Simulation summary

With the study of adsorption in BEEF-vdW (on RPBE's structures), we obtain for the Th4Si3S(100) surface in I4/mmm a BEEF-vdW ensemble spread of the N* binding energy of 0.31 eV.

Calculations on the (100) surface of NbSi in Cmcm (slab: large) with the study of adsorption in BEEF-vdW (on RPBE's structures) yield a BEEF-vdW ensemble spread of the N* binding energy of 0.25 eV.